DFT (PBEsol) gives Al2TeO6 (P-31m) (-1.5% biaxial strain in the (11-20) plane) a hole effective mass (harmonic mean over directions) of 0.864 m0, an E_strained − E_unstrained of 6.702 meV per atom and a mean biaxial stress (tension positive) of -7.562 GPa.